Simulation summary

## RhPd$_3$Te$_6$ (space group R3, No. 146), Br$_\text{Te}$ center (site 2 of 2), 1 of 18 replaced
HSE06 results
mean density of states in a window of roughly ±0.4 eV centred on E$_F$: 0.411 states/eV per atom

## UCu$_2$As$_2$ (space group P$\bar{3}$m1, No. 164), Au$_\text{Cu}$ center, 1 of 12 replaced
PBEsol+D3(BJ) results
mean density of states in a window of roughly ±0.4 eV centred on E$_F$: 1.043 states/eV per atom
spin polarization around the Fermi energy: 91.32 %
total magnetic moment per cell: 12 μ_B
highest spin magnetic moment among all atomic sites: 1.831 μ_B

## IrIn8O8 (space group I4/mmm)
HSE06 results
mean density of states in a window of roughly ±0.4 eV centred on E$_F$: 0.199 states/eV per atom
spin polarization around the Fermi energy: -58.41 %
highest spin magnetic moment among all atomic sites: 0.045 μ_B

## Ca$_5$Y$_3$S$_8$ (space group R$\bar{3}$m, No. 166), Pb$_\text{Ca}$ center (site 1 of 3), 1 of 10 replaced
HSE06 results
mean density of states in a window of roughly ±0.4 eV centred on E$_F$: 0.239 states/eV per atom

## HfMnPd$_6$ (space group P6$_3$/mmc, No. 194)
PBEsol results
mean density of states in a window of roughly ±0.4 eV centred on E$_F$: 0.681 states/eV per atom
spin polarization around the Fermi energy: 15.53 %
highest spin magnetic moment among all atomic sites: 3.849 μ_B

## tetragonal SnO, P$_\text{Sn}$ center, 1 of 16 replaced
rev-vdW-DF2 results
mean density of states in a window of roughly ±0.4 eV centred on E$_F$: 0.094 states/eV per atom

## Nb$_3$W$_4$ (space group R3, No. 146)
r2SCAN+D3(BJ) results
mean density of states in a window of roughly ±0.4 eV centred on E$_F$: 0.576 states/eV per atom

## Hf$_6$RuAl$_2$ (space group P$\bar{6}$2m, No. 189), Ru$_\text{Al}^{0}$ center, supercell of 27 atoms
MS-PBEl results
mean density of states in a window of roughly ±0.4 eV centred on E$_F$: 0.968 states/eV per atom

## SrPt$_3$Ga$_2$ (space group P6/mmm, No. 191)
r²SCAN results
mean density of states in a window of roughly ±0.4 eV centred on E$_F$: 0.277 states/eV per atom

## Y$_2$CuZnAs$_2$O$_2$ (space group P$\bar{4}$m2, No. 115), Ag$_\text{Zn}$ center, 1 of 4 replaced
PBEsol results
mean density of states in a window of roughly ±0.4 eV centred on E$_F$: 0.246 states/eV per atom

## Hf$_3$Ti$_4$N$_7$ (space group I4mm, No. 107), C$_\text{N}$ center (site 1 of 7), C doping level: 14.3%
WC results
mean density of states in a window of roughly ±0.4 eV centred on E$_F$: 0.341 states/eV per atom

## NbPd$_{14}$Au (space group P4/mmm, No. 123), Nb$_\text{Pd}^{0}$ center (site 2 of 5), supercell of 32 atoms
PBEsol results
mean density of states in a window of roughly ±0.4 eV centred on E$_F$: 0.959 states/eV per atom

## Zn$_2$InMg (space group P$\bar{1}$, No. 2)
r²SCAN results
mean density of states in a window of roughly ±0.4 eV centred on E$_F$: 0.306 states/eV per atom

## Au$_2$Ag$_3$ (space group C2/m, No. 12)
optB86b-vdW results
mean density of states in a window of roughly ±0.4 eV centred on E$_F$: 0.265 states/eV per atom

## Ta$_6$CN$_2$ (space group P$\bar{3}$m1, No. 164), v$_\text{Ta}^{0}$ center (site 2 of 3), supercell of 36 atoms
r²SCAN results
mean density of states in a window of roughly ±0.4 eV centred on E$_F$: 0.387 states/eV per atom

## BaSrPt2Ga2 (space group P-3m1), La substituting for Ba, 1 in 4
r²SCAN results
mean density of states in a window of roughly ±0.4 eV centred on E$_F$: 0.642 states/eV per atom